DFT results

| formula | symmetry | case | method | remark | result |
|---|---|---|---|---|---|
| cubic HfPdAuAl | F4̄3m, #216 | - | HISS | - | DOS within ~0.2 eV of EF 0.309 states/eV per atom; average band velocity magnitude at EF 7.713 10⁵ m/s; isotropic shear modulus μ (Hill approximation) 21.13 GPa; Young's modulus (Voigt–Reuss–Hill average) 60.80 GPa; C11 183.0 GPa; C12 156.0 GPa |
| orthorhombic Y₂Ni₃ | Cmce, #64 | lattice fixed to that of Sc₂Ni₃ | OFR2 | - | DOS within ~0.2 eV of EF 0.567 states/eV per atom |
| rhombohedral RbRuO₃ | R3̄m, #166 | lattice fixed to that of KRuO₃ | GGA-PBEsol | - | DOS within ~0.2 eV of EF 0.465 states/eV per atom |
| monoclinic Cu₅Si | C2/m, #12 | - | vdW-DF2 | - | DOS within ~0.2 eV of EF 0.306 states/eV per atom |
| tetragonal YScAu₂Cd₂ | P4/mmm, #123 | (110) in-plane biaxial strain of +3% | vdW-DF3-opt1 | - | DOS within ~0.2 eV of EF 0.528 states/eV per atom |
| rhombohedral Pd₆Te | R3̄m, #166 | - | rev-vdW-DF2 | - | DOS within ~0.2 eV of EF 0.704 states/eV per atom |
| orthorhombic Pd₂CoNi₄ | Imm2, #44 | - | GAM | - | DOS within ~0.2 eV of EF 1.429 states/eV per atom; DOS spin polarization near EF -82.46 %; largest local spin magnetic moment μ_spin 2.012 μB |
| tetragonal La₂Pt₄InSi₃ | P4̄m2, #115 | (001) in-plane biaxial strain of -1% | TASK | doubtful | DOS within ~0.2 eV of EF 0.402 states/eV per atom |
| tetragonal MnRu₅Si₄ | P4/mmm, #123 | - | mBEEF | not the ground state | DOS within ~0.2 eV of EF 0.335 states/eV per atom; largest local spin magnetic moment μ_spin 3.766 μB |
| tetragonal Zr₃In₂Ga | P4/mmm, #123 | under uniaxial strain of -2.25% in the [100] direction | AM05 | - | DOS within ~0.2 eV of EF 0.753 states/eV per atom |
| Mn6FeInO2 | Fm-3m | - | MS-B86bl | - | DOS within ~0.2 eV of EF 0.475 states/eV per atom; DOS spin polarization near EF 12.82 %; largest local spin magnetic moment μ_spin 3.293 μB |
| tetragonal BaZnBi₂ | I4/mmm, #139 | - | GGA-PBEsol | - | DOS within ~0.2 eV of EF 0.189 states/eV per atom |
| Hf2Pd3Au4 | C2/m | +2.4% uniaxial strain along [010], other dimensions held | HSE | - | DOS within ~0.2 eV of EF 0.259 states/eV per atom; E(ε) − E(0) 6.806 meV/atom; uniaxial normal stress (compression negative) 5.093 GPa |
| YZnSn | P63/mmc | +0.5% biaxial strain in the (0001) plane | HSE | - | DOS within ~0.2 eV of EF 0.412 states/eV per atom; E(ε) − E(0) 0.509 meV/atom; average in-plane normal stress (+ tensile, − compressive) 0.710 GPa |
| orthorhombic FePdNi | Ama2, #40 | - | GGA-PBEsol | - | DOS within ~0.2 eV of EF 0.810 states/eV per atom; DOS spin polarization near EF -65.29 %; largest local spin magnetic moment μ_spin 2.890 μB; E − E(Amm2) 12.02 meV/atom |
| CoNi5 | Cmmm | - | GGA-PBEsol | - | DOS within ~0.2 eV of EF 1.378 states/eV per atom; DOS spin polarization near EF -77.13 %; largest local spin magnetic moment μ_spin 1.715 μB; spin-orbit-induced magnetic anisotropy energy (positive for an easy axis) 0.002 meV/atom; MCA energy density (+ easy axis, − easy plane) 0.033 MJ/m³; orbital magnetic moment μL of the most magnetic species 0.083 μB |
| γ-Cu₃Sn | - | - | WC | - | DOS within ~0.2 eV of EF 0.210 states/eV per atom; average band velocity magnitude at EF 12.56 10⁵ m/s |
| cubic BaCaSnBiO₆ | F4̄3m, #216 | at a pressure of 6 GPa | HSE | - | DOS within ~0.2 eV of EF 0.092 states/eV per atom |
| orthorhombic V₂MoSn | Ama2, #40 | under biaxial strain of +1.5% in the (010) plane, other dimensions fixed | BEEF-vdW | doubtful: the average over energy may be far from the value at the Fermi level itself, and can even change the other way | DOS within ~0.2 eV of EF 0.675 states/eV per atom |
| tetragonal Ag₂CuIn₂ | I4/mmm, #139 | - | HISS | - | DOS within ~0.2 eV of EF 0.257 states/eV per atom |
| tetragonal Sc₂CoSn | P4/mmm, #123 | - | HSE | - | DOS within ~0.2 eV of EF 0.342 states/eV per atom; DOS spin polarization near EF -3.63 % |
| Ag7Pb3 | C2/m | at 10 GPa | r²SCAN+SOC | - | DOS within ~0.2 eV of EF 0.279 states/eV per atom |
| orthorhombic Hf₂FeIr₃ | Cmmm, #65 | under uniaxial strain of +1.5% in the [001] direction | r²SCAN | - | DOS within ~0.2 eV of EF 0.542 states/eV per atom; DOS spin polarization near EF -28.70 %; largest local spin magnetic moment μ_spin 2.620 μB |
| rhombohedral Nb₂ZnAl₃ | R3̄m, #166 | - | WC | - | DOS within ~0.2 eV of EF 0.292 states/eV per atom |